DFT results

Crystal & Space group & Theory & Computed band gap [eV] \\
\hline
rhombohedral LaRbCl₄ & No. 166 & PBE & 4.04 \\